Simulation summary

According to HSE06, the (001) surface plane of As₄CdSi₂Zn (I-4, No. 82) (outermost layer a half-occupied layer of As, subsurface CdSi, from the bulk band edges) has a valence band maximum below the vacuum level of 5.58 eV.
At the HSE06 level, a C-for-O substitution adjacent to a native Ga interstitial in beta-Ga₂O₃ (remark: at or just beyond a band edge in HSE06) shows a (+/-) transition level above the valence band of 4.54 eV and a (+/-) transition level below the conduction band of -0.35 eV.
At the r2SCAN+rVV10 level, the (010) surface plane of CdSe₂Zn (Cm, No. 8) (outermost layer CdSe2Zn, subsurface CdSe2Zn, from the bulk band edges) shows a valence band maximum below the vacuum level of 5.85 eV.
According to HSE06, a C-for-O substitution adjacent to a missing O atom in monoclinic HfO₂ (P2₁/c, No. 14) (remark: C_O–v_O(+8) may not be converged) has a defect magnetic moment μ in the q = +8 state of 0 μB.
At the r2SCAN+U level, the (10-10) surface plane of BaCoO₂ (P3₁21, No. 152) (outermost layer O, subsurface Ba and, on the other side, outermost layer O, subsurface BaCo) shows a mean surface energy γ of 0.92 J/m2 and a mean surface stress (fxx + fyy)/2 (tension positive) of -0.1 N/m.
At the r2SCAN+rVV10 level, IrTe₂ (P-3m1, No. 164) shows a single-layer strain on separation from the parent crystal of -3.1 %, an interlayer spacing in the crystal of 5.43 angstrom and a minimum interatomic separation between neighbouring layers of 3.53 angstrom.
According to r2SCAN with HSE06 band edges, an Al-for-Pb substitution in Li₁₄O₁₄Pb₃Rb₂ (Immm, No. 71) (direct coordinates 0.5 0.5 0, Wyckoff symbol 2c) has a (0/-) acceptor level above the valence band of 1.58 eV and a (0/-) acceptor level below the conduction band of 1.84 eV.
According to r2SCAN, the (001) surface plane of Cu₂O₇V₂ (P-1, No. 2) (outermost layer Cu, subsurface O) has a surface energy of 0.72 J/m2.
At the r2SCAN+U level, the (0001) surface plane of F₆MnSr (R-3, No. 148) (outermost layer a half-occupied layer of Sr, subsurface 3 F) shows a calculated surface electronic gap of 3.22 eV.
According to r2SCAN+rVV10 with HSE06 band edges, an Al-for-Be substitution in BeHg₄Se₅ (I-4, No. 82) (defect formation energy minimized over growth conditions) (remark: Its formation energy is below zero at every Fermi level, so either the crystal takes up this defect in bulk, or a competing phase that would limit it isn't listed) has a defect formation energy at mid-gap of -0.56 eV.
According to r2SCAN with HSE06 band edges, a Na-for-K substitution in K₄(H₂P₂O₇)₂·H₂O (C2/c, No. 15) (Wyckoff site 8f, x = 0.22, y = 0.41, z = 0.37, optimal growth conditions for forming this defect) has a defect formation energy of the 0 charge state for EF at the valence band edge of 0.10 eV.
At the r2SCAN with HSE06 band edges level, a Si-for-B substitution in B₃BiF₁₂ (P6₃/m, No. 176) (defect formation energy minimized over growth conditions) (remark: further charges may be stable) shows a defect formation energy at mid-gap of -0.18 eV.